With harmonic transition-state theory on RPBE//rev-vdW-DF2, we obtain for the reaction Rh(acac)3* → Rh(CH$_{3}$C(O)CHC(CH$_{2}$)O)(acac)2* + H* on Rh(211) precovered with 1.1 acac per nm² (1.78 nm² cell, acac: acetylacetonate) (remark: the barrier may be too high, as the path starts above the reactants' lowest state; may be too fast, as any rise to the separated fragments isn't counted; the reactant is unbound in this method, so this means little) a 200 °C forward rate constant, log10(k/s⁻¹) of -8.3, a 300 °C forward rate constant, log10(k/s⁻¹) of -4.8 and a 400 °C forward rate constant, log10(k/s⁻¹) of -2.4.